DFT results

When the rearrangement of adsorbed Ta(NH)Br2 to adsorbed Ta(HBr)NBr on the N-terminated (10-11) surface of ε-TaN is calculated with rev-vdW-DF2 (remark: this method missed its lab check; only an estimate, as no saddle converged), the activation energy from the adsorbed reactant is 2.48 eV.
When the surface reaction CH2C(CH2)NCHC(a) → CH2C(CH2)N(a) + CHC(a) over Ni-terminated Ni2Si(100) (δ phase, axes b < a < c) is calculated with r2SCAN+rVV10//rev-vdW-DF2 (remark: the same calculation in rev-vdW-DF2 missed its lab check; the surface itself rearranges), the activation energy from the adsorbed reactant is 1.37 eV.
We ran rev-vdW-DF2 on decomposition of adsorbed SiHCH3 to adsorbed CH3 and adsorbed SiH on the Co(0001) surface (remark: this method missed its lab check) and found that its activation energy from the adsorbed reactant is 1.11 eV.
When the SiICH2CHCH2* fragmentation step giving CH2CHCH2* + SiI* on a CoSi(100) slab with an Co/Si mixed termination is calculated with RPBE//rev-vdW-DF2, the activation energy from the adsorbed reactant is 1.01 eV.
We ran RPBE//rev-vdW-DF2 on the elementary step Ta(CH3O)* → Ta* + CH3O* on the Al-terminated Al3Ta(110) slab and found that its activation energy from the adsorbed reactant is 1.33 eV.
When W(CH3)3(ads) → W(CH3)2(ads) + CH3(ads) on Si-terminated t-WSi2(112) is calculated with optB88-vdW//rev-vdW-DF2 (remark: the same calculation in rev-vdW-DF2 missed its lab check; the saddle has no imaginary mode on a rigid slab; further bonds break past the saddle), the activation energy from the adsorbed reactant is 0.31 eV.
When the reaction IrO(MeCp)* → Ir(MeCp)* + O* on Ir(211) is calculated with rev-vdW-DF2 (remark: this method missed its lab check), the activation energy from the adsorbed reactant is 0.36 eV.
We ran optB88-vdW//rev-vdW-DF2 on the fragmentation of surface-bound SiH2CH3 into surface-bound CH3 and SiH2 on the Si-terminated (021) plane of C49-type TiSi2 (a shortest, b longest) (remark: the same calculation in rev-vdW-DF2 missed its lab check) and found that its activation energy from the adsorbed reactant is 1.49 eV.
When the dissociation AlF* → Al* + F* on Al/Ni-terminated NiAl(110) is calculated with rev-vdW-DF2 (remark: this method missed its lab check), the activation energy from the adsorbed reactant is 1.30 eV and the apparent activation barrier, referenced to the gas-phase reactant is -0.86 eV.
We ran rev-vdW-DF2 on decomposition of adsorbed Mo(PF2)(PF3)2 to adsorbed Mo(PF3)2 and adsorbed PF2 on the Mo(110) surface (remark: this method missed its lab check) and found that its activation energy from the adsorbed reactant is 0.47 eV.
When the reaction SiCl2N(C(CH3)(NCH(CH3)2))(CH(CH3)2)* → SiClN(C(CH3)(NCH(CH3)2))(CH(CH3)2)* + Cl* on Co/Si-terminated CoSi2(110) is calculated with RPBE//rev-vdW-DF2 (remark: the saddle has no imaginary mode on a rigid slab), the activation energy from the adsorbed reactant is 0.47 eV.
We ran optB88-vdW//rev-vdW-DF2 on the bond-breaking step that turns adsorbed C2H6 into adsorbed C2H5 plus hydrogen adatom on Si/Ti-terminated Ti5Si3(0001) (remark: the same calculation in rev-vdW-DF2 missed its lab check; the program warned about an electronic state) and found that its activation energy from the adsorbed reactant is 0.41 eV and its apparent activation barrier, referenced to the gas-phase reactant is 0.02 eV.
We ran optB88-vdW//rev-vdW-DF2 on the reaction C2H6* → C2H5* + H* on Si-terminated hexagonal MoSi2(10-11) (remark: the same calculation in rev-vdW-DF2 missed its lab check) and found that its activation energy from the adsorbed reactant is 1.49 eV and its apparent activation barrier, referenced to the gas-phase reactant is 1.18 eV.
We ran RPBE//rev-vdW-DF2 on the bond-breaking step that turns adsorbed AlBr3 into adsorbed AlBr2 plus bromine adatom on Al/Sc-terminated Al3Sc(111) and found that its activation energy from the adsorbed reactant is 0.12 eV and its apparent activation barrier, referenced to the gas-phase reactant is -0.94 eV.
When the reaction PH* → H* + P* on Si-terminated NiSi2(111) is calculated with optB88-vdW//rev-vdW-DF2 (remark: the same calculation in rev-vdW-DF2 missed its lab check), the activation energy from the adsorbed reactant is 0.17 eV.
When the reaction AlH(N(CH3)3)* → Al(N(CH3)3)* + H* on Al/Rh-terminated RhAl(110) is calculated with RPBE//rev-vdW-DF2, the activation energy from the adsorbed reactant is 0.03 eV.